Relaxed structures from a DFT study of the gas-phase protolysis Rh(acac)(cod) + (CH3)3CNH2 → Rh((CH3)3CNH)(cod) + Hacac; Hacac: acetylacetone (enol), acac: acetylacetonate, cod: 1,5-cyclooctadiene

They can include metastable forms and fragments. Learned potentials proposed many of the starting structures.

A free molecule (12 C, 22 H, 1 N and 1 Rh atoms, singlet), relaxed in ωB97X-D3(BJ):
36
pbc="F F F"
Rh -0.305 0.089 0.282
C 2.847 1.941 2.083
H 3.661 1.238 2.322
H 3.295 2.932 1.899
H 2.187 2.004 2.962
C 2.058 1.441 0.865
C 0.893 2.404 0.567
H 0.233 2.509 1.444
H 0.301 2.062 -0.319
H 1.242 3.409 0.286
C 2.984 1.364 -0.361
H 2.417 1.032 -1.245
H 3.455 2.336 -0.586
H 3.79 0.634 -0.181
N 1.425 0.155 1.155
H 2.1 -0.603 1.149
C -2.434 0.091 0.237
H -2.782 0.98 0.78
C -1.965 0.28 -1.072
H -1.958 1.311 -1.448
C -1.962 -0.808 -2.138
H -2.772 -1.525 -1.937
H -2.197 -0.362 -3.117
C -0.603 -1.523 -2.211
H -0.711 -2.541 -2.633
H 0.059 -0.974 -2.901
C 0.097 -1.578 -0.867
H 1.182 -1.718 -0.934
C -0.52 -1.954 0.361
H 0.146 -2.336 1.144
C -1.975 -2.405 0.472
H -2.057 -3.168 1.261
H -2.278 -2.907 -0.46
C -2.922 -1.234 0.798
H -2.986 -1.122 1.892
H -3.948 -1.455 0.45

The products' complex (17 C, 30 H, 1 N, 2 O and 1 Rh atoms, singlet), relaxed in ωB97X-D3(BJ):
51
pbc="F F F"
Rh -0.33 -0.39 -0.475
C -2.205 2.78 4.826
H -1.944 3.84 4.686
H -1.757 2.41 5.757
H -3.302 2.717 4.895
C -1.739 1.995 3.641
O -2.255 2.403 2.495
C -0.853 0.945 3.722
H -0.459 0.655 4.695
C -0.438 0.228 2.55
C 0.534 -0.907 2.648
H 1.377 -0.681 1.975
H 0.056 -1.814 2.246
H 0.872 -1.082 3.678
O -0.892 0.557 1.419
C -1.828 -1.831 -0.095
H -2.065 -1.811 0.977
C -2.367 -0.789 -0.878
H -2.947 -0.026 -0.345
C -2.672 -0.918 -2.364
H -2.907 -1.966 -2.608
H -3.583 -0.346 -2.603
C -1.502 -0.405 -3.22
H -1.502 -0.877 -4.221
H -1.626 0.676 -3.388
C -0.16 -0.602 -2.541
H 0.618 0.08 -2.891
C 0.262 -1.79 -1.909
H 1.338 -1.934 -1.791
C -0.561 -3.075 -1.894
H -1.19 -3.12 -2.796
H 0.12 -3.938 -1.962
C -1.417 -3.191 -0.623
H -0.824 -3.687 0.163
H -2.298 -3.838 -0.798
C 2.255 2.204 -1.868
H 1.504 1.902 -2.614
H 1.84 3.058 -1.308
H 3.156 2.551 -2.403
C 2.568 1.042 -0.903
C 3.213 -0.115 -1.676
H 3.358 -0.979 -1.009
H 4.196 0.187 -2.072
H 2.6 -0.433 -2.531
C 3.591 1.541 0.137
H 4.509 1.922 -0.341
H 3.865 0.723 0.822
H 3.16 2.36 0.738
N 1.378 0.598 -0.179
H 1.131 1.356 0.451
H -1.875 1.814 1.784
